First-principles data

Within r2SCAN, the 180° domain wall on (31-40) in wurtzite ZnSe (an IDB* with a kink every 3½ cells, whose step moves those kinks, at +3% biaxial strain across the polar axis) (remark: not checked against measurements) is found to have a wall energy of 114.4 mJ/m², a Peierls barrier of the domain wall per unit area of 51.3 mJ/m² and a polarization jump across the domain wall of 108.8 μC/cm². the gas-phase dissociative ionization e⁻ + CH2FCF2 → CH2=CF2 + F⁺ + 2 e⁻ (parent molecule: 1,1,2-trifluoroethyl radical) was studied in r2SCAN-D4//ωB97X-D3(BJ) (remark: not checked against measurements), where its 0 K thermochemical threshold energy equals 19.69 eV. Within r2SCAN+rVV10, the reaction MeSH → SMe* + H* (by S-H scission; MeSH = methanethiol) on clean Cu(111) surface (0.88 nm² periodic slab model) (remark: this method missed its lab check on barriers) is found to have an activation barrier from the adsorbed state of 0.41 eV and a TS energy relative to separated reactants of -0.46 eV. the gas-phase oxidative addition Ru(CH2CHCHCH2)(CO)2 + SiH4 → RuH(CH2CHCHCH2)(SiH3)(CO)2 was studied in transition-state theory with Eckart tunneling on PBE0-D3(BJ)//ωB97X-D3(BJ) (remark: the same calculation in ωB97M-V missed its lab check on rates; in ωB97M-V at 300 °C it's limited by collisions, so only an upper bound; a far lower saddle may exist; overstated, as the saddle lies below the reactants; may be far slower at low pressure), where its log10 rate constant (cm3 molecule-1 s-1, 100 °C, high-P limit) equals -9.4, its log10 rate constant (cm3 molecule-1 s-1, 200 °C, high-P limit) equals -9.3, its log10 rate constant (cm3 molecule-1 s-1, 300 °C, high-P limit) equals -9.3 and its log10 rate constant (cm3 molecule-1 s-1, 400 °C, high-P limit) equals -9.3. the gas-phase ion-pair formation e⁻ + YCl2(OiPr) → YCl(OiPr)⁺ + Cl⁻ + e⁻ was studied in ωB97M-V//ωB97X-D3(BJ) (remark: not checked against measurements), where its 0 K thermochemical threshold energy equals 7.62 eV. a near-interface Si dangling bond (Ge, O and Si back bonds) with extra Cl in HfO2/SiO2/Si0.75Ge0.25(001) (Si0.75Ge0.25 strained to Si) (interface 1 (upper (001) face of Si0.75Ge0.25 under SiO2), 0.6 Å into Si0.75Ge0.25) was studied in HSE06 (remark: one site in one model; shallow levels aren't counted; a lower structure may be missing), where its charge state with the lowest formation energy at every Fermi level in the Si0.75Ge0.25 gap equals 0.00 e. Within r2SCAN molecular dynamics, one impact of a neutral 25 eV He atom on clean W(100) surface (0° off-normal, 0 K slab, initial line of flight 1.19 Å from W in the top layer and 1.11 Å from W at z = 1.5 Å, depth z positive into the slab from the outermost host atom) (remark: one trajectory, not a mean) is found to have a total kinetic energy of the slab atoms after 12.4 fs of 0.19 eV, a total kinetic energy of the slab atoms after 13.8 fs of 0.57 eV, a total kinetic energy of the slab atoms after 20.1 fs of 1.63 eV, a total kinetic energy of the slab atoms after 26.4 fs of 1.59 eV, a total kinetic energy of the slab atoms after 30.4 fs of 1.45 eV and a total kinetic energy of the slab atoms after 36.2 fs of 1.20 eV. Within scalar-relativistic r2SCAN, an isolated system of one neutral vanadium atom and one neutral mercury atom (lowest-energy electronic state found) is found to have a relative energy E_rel of the second-lowest vs. the lowest electronic configuration found at 0.8 Å of 0.71 eV, a relative energy E_rel of the second-lowest vs. the lowest electronic configuration found at 0.9 Å of 0.37 eV, a relative energy E_rel of the second-lowest vs. the lowest electronic configuration found at 1 Å of 0.34 eV, a relative energy E_rel of the second-lowest vs. the lowest electronic configuration found at 1.1 Å of 0.11 eV, a relative energy E_rel of the second-lowest vs. the lowest electronic configuration found at 1.2 Å of 0.20 eV and a relative energy E_rel of the second-lowest vs. the lowest electronic configuration found at 1.3 Å of 0.63 eV. Within RPBE, regular Si–Si bond near the Si(001)/Si4O5N2 interface (0.1 Å into the amorphous Si4O5N2 from interface 2, total charge 0, reaction: Si-Si + H2 → Si-H + H-Si) (remark: one path at one site in one model; more than one step, with one saddle converged; not checked against measurements) is found to have a relative energy of the transition state (zero: separated neutral site and H2 gas molecule) of 2.50 eV. an O vacancy in amorphous In-Ga-Zn oxide (In:Ga:Zn = 2:1:1) (171-atom sample no. 4) was studied in HSE06 (remark: a learned potential made the glass; not checked against measurements; the RPA puts such levels lower in energy; corrected for the glass's own relaxation), where its CTL (+2/0) depth from the CBM, most stable site at each charge equals -0.37 eV. Within RPBE//rev-vdW-DF2, the reaction Ni(CH3CH(CH3)NCHCNCH(CH3)CH3)(iPr-dad)* → Ni(iPr-dad)* + CH3CH(CH3)NCHCNCH(CH3)CH3* on Si-terminated NiSi2(111) (iPr-dad: 1,4-diisopropyl-1,4-diazabutadiene) (remark: this method puts whole depositions too far uphill) is found to have a reaction energy with each species adsorbed separately of -0.76 eV. Within r2SCAN ΔSCF on r2SCAN+rVV10 geometries, a Cl atom (bonded to Al, and to Ir of the surface; one of 2 alike) of intact adsorbed AlCl3 on clean Ir(111) surface (coverage 0.98 × 10¹⁴ cm⁻²) (remark: its lab check passed, but had no case like this) is found to have a BE(Cl 2p3/2) relative to the Fermi edge with single-line experimental calibration of 198.44 eV. Within r2SCAN-D4//ωB97X-D3(BJ), gaseous SeMe(vinyl) (name: methyl(vinyl)selenium) (remark: not checked against measurements) is found to have a first vertical ionization energy of 8.03 eV and a first adiabatic ionization energy of 7.89 eV. Within r2SCAN, an O atom (bonded to 3 Ga; 2.18 Å from the defect) at an O vacancy (charge +2; the missing O was bonded to 2 In and 2 Ga; nearest metals In at 2.2 Å, Ga at 2.2 Å, Ga at 2.3 Å, In at 2.4 Å and In at 3.0 Å) in amorphous In-Ga-Zn oxide (In:Ga:Zn = 3:2:1) (remark: such values missed their lab check; a learned potential made the glass; includes a lasting rearrangement of the glass) is found to have a C_Q(¹⁷O) of 6.14 MHz and a ηQ of 0.49. the aqueous cleavage of the Ge-Ge bond of GeH(GeH3)(SiH3)-GeH3 (a cluster model of SiGe) by water (3 further explicit waters, in pure water, direct path with no adduct) was studied in LC-ωPBE-D3(BJ)/SMD//B3LYP-D4 (remark: this method missed its lab check; a lower path may exist; ωB97M-V's barriers for Ge and SiGe are far above those from measured etch rates), where its largest free energy barrier at 25 °C measured from the reactants or any preceding minimum equals 188.7 kJ mol⁻¹ and its common logarithm of the transition-state theory (TST) rate per bond per second in pure water at 25 °C equals -20.3. Within r2SCAN, vacancy-mediated migration of Mn in zirconium nitride (ZrN) in Fm-3m, no. 225 (on the N sublattice, in a pair with one N vacancy) is found to have a Bader charge on Mn at the saddle point of -1.28 e, a m_Mn at the TS of 0.0 Bohr magnetons, a V_rel (saddle point) of 17.5 Å^3, a nearest manganese-nitrogen distance at the transition state of 1.91 angstrom and a nearest manganese-zirconium distance at the transition state of 2.32 angstrom. Within PBEsol, the band of the antisymmetric Ge-H stretch of GeH3 bonded to Ge (2 modes per cell) at the reacting site after the step GeH4(g) → GeH3* + H* (at the two atoms of one dimer (bare Si and bare Ge)) on Si (001) (2×1 phase, H-capped elsewhere) (slab model with a cell area of 2.4 nm²) (remark: the product may have lower forms) is found to have an average length of the stretching bonds of 1.536 angstrom. Within r2SCAN+rVV10, atomic N adsorbed on a free monolayer of MoS2, with one top S in 16 missing (coverage of 0.72 × 10¹⁴ cm⁻²) (remark: not checked against measurements) is found to have an adsorption energy E_ads (negative = exothermic) of -5.89 eV and an adsorption energy with respect to 1/2 N2(g) of -1.10 eV. Within TASK, a dangling bond of Si3≡C• type near the SiO2/4H-SiC(1-100) interface (Δz = 1.4 Å into 4H-SiC from interface 2) (remark: one site in one model; shallow levels aren't counted) is found to have a stable charge state at the VBM of 4H-SiC of 0.00 e and a thermodynamically stable charge state with the Fermi level at the 4H-SiC CBM of -1 e. Within transition-state theory on r2SCAN+rVV10, the reaction In-O + H2O → In-OH + H-O of one molecule with one In-O bond in amorphous-phase InGaZnO4 (at one 2.27 Å bond picked as typical, with the attacked In bonded to 6 O, and the leaving O to 2 Ga, 1 Zn and 1 In at angles of 95°, 96° and 96° to the bond) (remark: not checked against measurements; a learned potential made the glass; other bonds change too; may be several orders of magnitude too high; the search is unsure in glasses with a metal; includes the molecule's move from another atom, where it may react more easily; the attacked bond doesn't fully break; a higher saddle may lie on the way; no tunnelling or back reaction) is found to have a log10 of the rate constant in s⁻¹ from the pre-reaction complex at 25 °C of -2.5. the gas-phase reaction BiH2(OiPr) → BiH + iPrOH was studied in transition-state theory on r2SCAN-D4//PBE0-D3(BJ) (remark: not checked against measurements; the products need a change of spin), where its log10 k∞ (s⁻¹) at 200 °C equals -2.1, its log10 k∞ (s⁻¹) at 300 °C equals 0.6 and its log10 k∞ (s⁻¹) at 400 °C equals 2.5. Within optB88-vdW//rev-vdW-DF2, NO* → N* + O* on Si-terminated TaSi2(10-12) (remark: not checked against measurements; the surface itself rearranges) is found to have a reaction energy with each species adsorbed separately of -3.43 eV. Within optB86b-vdW on r2SCAN geometries, Ti_Cu in copper dialuminide (CuAl2) in I4/mcm, no. 140 (remark: not checked against measurements) is found to have a dissolution energy of Ti with elemental bulk Ti and Cu as reference states of 1.10 eV. Within rev-vdW-DF2, splitting of chemisorbed CH2CHCHCH into adsorbed CHCHCHCH and a hydrogen adatom on Si-terminated MoSi2(112) with the tetragonal structure (remark: the surface itself rearranges) is found to have a d(C–H) at the transition state for the bond being cleaved of 1.77 angstrom, a ν‡ (magnitude of the imaginary frequency, fixed slab) of 459 cm^-1, a net adsorbate charge at the transition state from Bader analysis of -2.32 e and a ZPE(TS) − ZPE(reactant state) of -0.15 eV.